Simulation summary

Formula  Case  Theory  Remark  Result
clean (110) surface of tungsten  reaction C6H5* + H2 → C6H6 + H* at a full inhibitor layer of C6H6 (bound by C6H6 → C6H5* + ½ H2; 2.7 per nm²), 1.48 nm² periodic slab, gas held at 10 Pa  transition-state theory on optB88-vdW//r²SCAN+rVV10  r2SCAN+rVV10 missed its lab check on layers' densities and losses  Arrhenius activation energy of desorption of the gaseous product (250 °C) 1.97 eV; log10 of the rate constant of desorption of the gaseous product in s⁻¹ (250 °C) -1.5
disordered RuO2 layer on Ru(0001), with 3.8 OH per nm² (a model of ruthenium's native oxide)  tetrakis(ethylmethylamido)hafnium adsorbed, 1.57 nm² cell  r²SCAN+rVV10  not checked against measurements; a lower, reacted state exists; includes a change of the surface's moments; includes a rearrangement of the surface; one patch of a glass that a learned potential made  molecular adsorption energy (negative if bound) -3.04 eV
OH-terminated a-MoO3 (4.1 OH/nm²) as a model for molybdenum native oxide  MoCl5 adsorbed on a full inhibitor layer of pyridine (bound by pyridine → C5H4N* + H*; 2.0 per nm²), supercell area of 1.46 nm²  transition-state theory on optB88-vdW//r²SCAN+rVV10  not checked against measurements; its electronic state is in doubt; one patch of a glass that a learned potential made; with estimated vibrations  Arrhenius activation energy of molecular desorption (400 °C) 2.02 eV; log10 of the rate constant of molecular desorption in s⁻¹ (250 °C) -2.6; log10 of the rate constant of molecular desorption in s⁻¹ (400 °C) 1.8; log10 of the rate constant of molecular desorption in s⁻¹ (550 °C) 4.5
H-terminated 4H-SiC(0001) (one H per surface Si atom)  reaction Si-H* + MoF6 → Si-MoF5* + HF, supercell area of 0.98 nm²  r²SCAN+rVV10  on the hexagonally stacked one of this polytype's two terraces  length of the new Mo-Si bond in the product 2.82 Å
clean (0001) surface of ruthenium  dicobalt hexacarbonyl tert-butylacetylene adsorbed on a full inhibitor layer of butanethiol (bound by BuSH → C4H9S* + ½ H2; 5.7 per nm²), 1.57 nm² periodic slab, gas held at 10 Pa  transition-state theory on r²SCAN+rVV10  not checked against measurements; with estimated vibrations  log10 of the equilibrium fractional coverage by the intact molecule, ignoring reactions (250 °C) -9.5
amorphous HfO2 with 6.7 OH/nm² after Mo(cht)(CO)3 → Mo(cht)(CO)2* + CO  reaction Mo(cht)(CO)2* + H2 → Mo(cht)(CO)(H2)* + CO (with further changes of bonds), supercell area of 1.19 nm²  r²SCAN+rVV10  not checked against measurements; one patch of a glass that a learned potential made; other bonds change too; the precursor's own reaction is doubtful; the reference surface relaxed to a lower form; the surface rearranged as it relaxed  reaction energy (from the separated reactants to the separated products) 1.54 eV; desorption energy of the gaseous product 0.04 eV
bare CoSi2(111), ending in a Si-Co-Si trilayer  HfCl4 adsorbed on a full inhibitor layer of aniline (bound by aniline → C6H6N* + H*; 3.6 per nm²), less one molecule per cell,, 1.10 nm² cell  r²SCAN+rVV10  not checked against measurements  molecular adsorption energy (negative if bound) -1.32 eV
amorphous Al2O3 with 7.2 OH per 100 Å² of surface  reaction O-H* + MoCl5 → O-MoCl4* + HCl at a full inhibitor layer of FC6H4NH2 (bound by FC6H4NH2 + OH* → C6H5NF* + H2O; 3.6 per nm²), supercell area of 1.11 nm²  rev-vdW-DF2//r²SCAN+rVV10  not checked against measurements; from a constrained structure, not a true saddle; one patch of a glass that a learned potential made; the adsorbed precursor is ionized, so this holds only at about one per cell; the slab has a lower form  activation barrier (from the adsorbed state) 1.57 eV
β-Si3N4(0001) slab with coverages of 6.0 nm⁻² for Si-H and 6.0 nm⁻² for NH  reaction Si-H* + Hf(NMe2)4 → Si-NMe2* + HfH(NMe2)3 (Hf(NMe2)4 = tetrakis(dimethylamido)hafnium), supercell area of 1.50 nm²  ωB97M-V//r²SCAN+rVV10  r2SCAN+rVV10 missed its lab check on barriers  activation barrier (from the adsorbed state) 1.31 eV; transition-state energy (relative to the separated reactants) 0.29 eV
hydroxylated wurtzite ZnO(0001), with 5.6 bridging OH per nm²  HfCl4 adsorbed on a full inhibitor layer of butanethiol (bound by BuSH + OH* → C4H9S* + H2O; 5.5 per nm²), 1.44 nm² cell, gas at 10 Pa  transition-state theory on HSE06-D3(BJ)//r²SCAN+rVV10  not checked against measurements; the polar slab has an unscreened field; with estimated vibrations  log10 of the equilibrium fractional coverage by the intact molecule, ignoring reactions (250 °C) -9.6
bare TiN(100) slab  reaction RuCpEt(CO)2 → Ru(C5H5)(CO)2* + Et* (RuCpEt(CO)2 = dicarbonyl(cyclopentadienyl)(ethyl)ruthenium) at a full inhibitor layer of butanethiol (bound by BuSH → C4H9S* + ½ H2; 5.6 per nm²), less one molecule per cell,, 1.78 nm² periodic slab, gas held at 10 Pa  transition-state theory on rev-vdW-DF2//r²SCAN+rVV10  not checked against measurements; from a constrained structure, not a true saddle; its electronic state is in doubt; the final products' energy is unknown; the inhibitors move aside, over an unknown barrier; the reference layer relaxed to a lower form; with estimated vibrations  log10 of the net rate per site in s⁻¹, ignoring competing reactions (150 °C) -44.6; log10 of the net rate per site in s⁻¹, ignoring competing reactions (250 °C) -36.2; log10 of the net rate per site in s⁻¹, ignoring competing reactions (350 °C) -30.4
clean (0001) surface of cobalt  MoCl5 adsorbed on a full inhibitor layer of butylphosphonic acid (bound by BuPO3H2 → PC4H10O3* + ½ H2; 5.4 per nm²), supercell area of 1.47 nm²  r²SCAN+rVV10  not checked against measurements; the adsorbed precursor is ionized, so this holds only at about one per cell  molecular adsorption energy (negative if bound) -0.99 eV